According to LDA, cubic ScPb2TaO6 [Fm-3m] (remark: doubtful: it includes the strain energy of another functional's geometry) has a formation energy from the elements of -2.72 eV/atom.

According to PET-MAD-S 1.6 (machine-learned potential), SrGeBr6 [R-3m] has a formation energy from the elements of -1.30 eV/atom.

At the LDA level, RbAg2AuS2 [C2/c] (remark: doubtful: it includes the strain energy of another functional's geometry) shows a formation energy from the elements of -0.40 eV/atom.

According to SOGGA, V5C3P2 [R-3m] has a formation energy from the elements of -0.74 eV/atom.

According to HSE06+D3(BJ), Nb3VSe8 [P-6m2] has a formation energy from the elements of -0.95 eV/atom.

At the PBEsol+D3 level, copper aluminium diselenide [P42/m] (remark: doubtful: it includes the strain energy of another functional's geometry) shows a formation energy from the elements of -0.41 eV/atom.

According to MACE-MPA-0 (machine-learned potential), ZrSnSi4CGe5 [R3] (remark: doubtful: it relaxed to a cell whose proportions differ from the given one's by over 8%) has a formation energy from the elements of 0.24 eV/atom.

According to r²SCAN, Ni7Ge2Si2 [P3m1] has a formation energy from the elements of -0.32 eV/atom.

According to PBEsol, NbCo2Pb [Fm-3m] has a formation energy from the elements of 0.18 eV/atom.

At the PBEsol level, Y2WMoGe2C [Cm] shows a formation energy from the elements of -0.58 eV/atom.

According to SevenNet-l3i5+D3(BJ) (machine-learned potential), CaSnAs2O8 [C2/m] has a formation energy from the elements of -1.75 eV/atom.

At the r²SCAN level, Hg6Se4TeS [C222] shows a formation energy from the elements of -0.22 eV/atom.

According to vdW-DF2, Ga3AlPSb3 [Pmm2] (remark: doubtful: it includes the strain energy of another functional's geometry) has a formation energy from the elements of -0.18 eV/atom.

According to PBEsol, Sn3PbSe2Te2 [Fmm2] has a formation energy from the elements of -0.35 eV/atom.

At the r²SCAN level, Ir3B2 [Imma] (remark: doubtful: it includes the strain energy of another functional's geometry) shows a formation energy from the elements of -0.23 eV/atom.

At the WC level, Nb5Pd [Cmmm] (remark: doubtful: it includes the strain energy of another functional's geometry) shows a formation energy from the elements of -0.10 eV/atom.